Calculated properties

Crystal	Symmetry	Case	Functional	Volume [Å^3/atom]
LuNiSiN	P4/nmm	-	LDA	12.4
MgScCu4	F-43m	+1% uniaxial strain along [111]	r2SCAN	14.4
CdBa4	P-1	-	MACE-MPA-0 (machine-learned potential)	52.6
PdTa2	P4/nmm	at 2 GPa	r²SCAN+rVV10+SOC	16.6